Simulation summary

amorphous InGaZnO$_4$ quenched at 3 K/ps, O atom (neighbours Zn at 1.91 Å (which has 4 O), Zn at 1.97 Å (4 O), In at 2.02 Å (6 O)), defect-free melt-quenched model 2, after rearrangement to a lower-energy configuration, 1 eV broadening, energies calibrated against the measured peak of ZnO
functional: r2SCAN with a full core hole
remark: such values missed their lab check; a learned potential made the glass
O K-edge XANES peak energy (peak 5 of 5): 546.9 eV